Simulation summary

compound  method  remark  result
Sn₀.₃₁Si₀.₃In₀.₂₁Zn₀.₁₈O₁.₇₁ glass  r2SCAN+rVV10  a learned potential made the glass  mass density ρ_m 5.161 g/cm3; tensile modulus 105 GPa; average cation coordination number 4.99; average bond distance 1.972 Å; ΔE_form -2.12 eV per atom
glassy titanium hafnium tantalum oxide (Ti₀.₅₇Hf₀.₂₆Ta₀.₁₇O₂.₀₈₅)  r2SCAN+rVV10  a learned potential made the glass  mass density ρ_m 6.295 g/cm3; tensile modulus 120 GPa; average cation coordination number 5.95; average bond distance 1.998 Å; ΔE_form -3.34 eV per atom
Ta₀.₈₄Hf₀.₁₆O₂.₄₂ glass  r2SCAN+rVV10  a learned potential made the glass  mass density ρ_m 7.834 g/cm3; tensile modulus 107 GPa; average cation coordination number 5.78; average bond distance 1.987 Å; ΔE_form -3.12 eV per atom
Al₀.₅₇Si₀.₂₄Hf₀.₁₉O₁.₇₁ glass  r2SCAN+rVV10  a learned potential made the glass  mass density ρ_m 4.390 g/cm3; tensile modulus 126 GPa; average cation coordination number 4.73; average bond distance 1.848 Å; ΔE_form -3.23 eV per atom
amorphous Zr62Nb24Hf14 oxide  r2SCAN+rVV10  a learned potential made the glass  mass density ρ_m 5.849 g/cm3; tensile modulus 130 GPa; average cation coordination number 6.44; average bond distance 2.100 Å; ΔE_form -3.46 eV per atom
S₀.₅₇Sb₀.₄₃ glass  r2SCAN+rVV10  a learned potential made the glass  mass density ρ_m 4.193 g/cm3; tensile modulus 19.6 GPa; average coordination number Z 2.50; average bond distance 2.521 Å; ΔE_form -0.190 eV per atom
amorphous Ti48Te52 oxide  r2SCAN+rVV10  a learned potential made the glass  mass density ρ_m 4.767 g/cm3; tensile modulus 65.6 GPa; average cation coordination number 4.58; average bond distance 1.934 Å; ΔE_form -2.15 eV per atom
Ta₀.₅₂Ga₀.₂₆Zn₀.₂₂O₁.₉₁ glass  r2SCAN+rVV10  a learned potential made the glass  mass density ρ_m 6.929 g/cm3; tensile modulus 100 GPa; average cation coordination number 5.11; average bond distance 1.954 Å; ΔE_form -2.58 eV per atom
Al₀.₄₈Hf₀.₂₈Si₀.₂₄O₁.₇₆ glass  r2SCAN+rVV10  a learned potential made the glass  mass density ρ_m 4.808 g/cm3; tensile modulus 127 GPa; average cation coordination number 4.87; average bond distance 1.874 Å; ΔE_form -3.27 eV per atom
Sb₀.₄₈Te₀.₄₄Ga₀.₀₈ glass  r2SCAN+rVV10  a learned potential made the glass  mass density ρ_m 5.864 g/cm3; tensile modulus 25.7 GPa; average coordination number Z 2.85; average bond distance 2.847 Å; ΔE_form -0.0231 eV per atom
amorphous In63Si26Al11 oxide  r2SCAN+rVV10  a learned potential made the glass  mass density ρ_m 5.325 g/cm3; tensile modulus 99.7 GPa; average cation coordination number 5.08; average bond distance 2.017 Å; ΔE_form -2.27 eV per atom
Se₀.₅₇Sb₀.₂Te₀.₁₅Ge₀.₀₈ glass  r2SCAN+rVV10  a learned potential made the glass  mass density ρ_m 4.977 g/cm3; tensile modulus 17.0 GPa; average coordination number Z 2.43; average bond distance 2.575 Å; ΔE_form -0.115 eV per atom
Te₀.₆₁Ge₀.₂₂In₀.₁₇ glass  r2SCAN+rVV10  a learned potential made the glass  mass density ρ_m 5.608 g/cm3; tensile modulus 25.4 GPa; average coordination number Z 3.07; average bond distance 2.790 Å; ΔE_form -0.0980 eV per atom
amorphous Al46La36Hf18 oxide  r2SCAN+rVV10  a learned potential made the glass  mass density ρ_m 5.622 g/cm3; tensile modulus 108 GPa; average cation coordination number 5.62; average bond distance 2.169 Å; ΔE_form -3.54 eV per atom
Al₀.₅Ta₀.₃₆Si₀.₁₄O₁.₉₃ glass  r2SCAN+rVV10  a learned potential made the glass  mass density ρ_m 5.095 g/cm3; tensile modulus 107 GPa; average cation coordination number 4.82; average bond distance 1.849 Å; ΔE_form -3.08 eV per atom
Te₀.₆₉As₀.₁₆Ge₀.₁₅ glass  r2SCAN+rVV10  a learned potential made the glass  mass density ρ_m 5.388 g/cm3; tensile modulus 19.5 GPa; average coordination number Z 2.53; average bond distance 2.677 Å; ΔE_form 0.0870 eV per atom